First-principles data

## InPtNiHf (space group F-43m)
r2SCAN results
absorption cross section per unit volume of a small sphere in water from 400 to 700 nm: 17 μm²/μm³
absorption cross section per unit volume of a small sphere in water from 700 to 1350 nm: 8.5 μm²/μm³

## CaAg7Al5 (space group Imm2)
r2SCAN results
absorption cross section per unit volume of a small sphere in water from 400 to 700 nm: 15 μm²/μm³
absorption cross section per unit volume of a small sphere in water from 700 to 1350 nm: 3.8 μm²/μm³

## In<sub>5</sub>Zn<sub>3</sub> (space group Cmmm)
r2SCAN results
absorption cross section per unit volume of a small sphere in water from 400 to 700 nm: 3.0 μm²/μm³
absorption cross section per unit volume of a small sphere in water from 700 to 1350 nm: 0.86 μm²/μm³

## CuTa<sub>5</sub> (space group Cmmm)
r2SCAN results
absorption cross section per unit volume of a small sphere in water from 400 to 700 nm: 15 μm²/μm³
absorption cross section per unit volume of a small sphere in water from 700 to 1350 nm: 3.9 μm²/μm³

## BaAc2Mn2O7 (space group I4/mmm)
r2SCAN+U results
absorption cross section per unit volume of a small sphere in water from 400 to 700 nm: 10 μm²/μm³
absorption cross section per unit volume of a small sphere in water from 700 to 1350 nm: 15 μm²/μm³

## ZrHfSi (space group Fmmm)
r2SCAN results
absorption cross section per unit volume of a small sphere in water from 400 to 700 nm: 14 μm²/μm³
absorption cross section per unit volume of a small sphere in water from 700 to 1350 nm: 4.9 μm²/μm³

## Ti4SiN2S (space group P-6m2)
r2SCAN results
absorption cross section per unit volume of a small sphere in water from 400 to 700 nm: 19 μm²/μm³
absorption cross section per unit volume of a small sphere in water from 700 to 1350 nm: 5.0 μm²/μm³

## InRhPt<sub>2</sub> (space group P4/mmm)
r2SCAN results
absorption cross section per unit volume of a small sphere in water from 400 to 700 nm: 14 μm²/μm³
absorption cross section per unit volume of a small sphere in water from 700 to 1350 nm: 4.5 μm²/μm³

## Zr3PdPt2Zn2Al (space group Amm2)
r2SCAN results
absorption cross section per unit volume of a small sphere in water from 400 to 700 nm: 14 μm²/μm³
absorption cross section per unit volume of a small sphere in water from 700 to 1350 nm: 4.9 μm²/μm³

## RhMoP (space group Pnma)
r2SCAN results
absorption cross section per unit volume of a small sphere in water from 400 to 700 nm: 10 μm²/μm³
absorption cross section per unit volume of a small sphere in water from 700 to 1350 nm: 3.4 μm²/μm³

## YbBaAsBr (space group R3m)
r2SCAN+rVV10 results
absorption cross section per unit volume of a small sphere in water from 400 to 700 nm: 8.1 μm²/μm³
absorption cross section per unit volume of a small sphere in water from 700 to 1350 nm: 4.2 μm²/μm³

## OsTaZr (space group Imma)
r2SCAN results
absorption cross section per unit volume of a small sphere in water from 400 to 700 nm: 11 μm²/μm³
absorption cross section per unit volume of a small sphere in water from 700 to 1350 nm: 3.6 μm²/μm³

## ZnAu<sub>2</sub>Mg<sub>4</sub> (space group R-3m)
r2SCAN results
absorption cross section per unit volume of a small sphere in water from 400 to 700 nm: 11 μm²/μm³
absorption cross section per unit volume of a small sphere in water from 700 to 1350 nm: 3.2 μm²/μm³

## Cu<sub>3</sub>Pt<sub>7</sub> (space group C2/m)
r2SCAN results
absorption cross section per unit volume of a small sphere in water from 400 to 700 nm: 14 μm²/μm³
absorption cross section per unit volume of a small sphere in water from 700 to 1350 nm: 2.3 μm²/μm³

## CuPd<sub>3</sub>S (space group P2<sub>1</sub>)
r2SCAN results
absorption cross section per unit volume of a small sphere in water from 400 to 700 nm: 20 μm²/μm³
absorption cross section per unit volume of a small sphere in water from 700 to 1350 nm: 4.6 μm²/μm³

## AuCrY<sub>2</sub>C (space group P4/mmm)
r2SCAN results
absorption cross section per unit volume of a small sphere in water from 400 to 700 nm: 20 μm²/μm³
absorption cross section per unit volume of a small sphere in water from 700 to 1350 nm: 7.1 μm²/μm³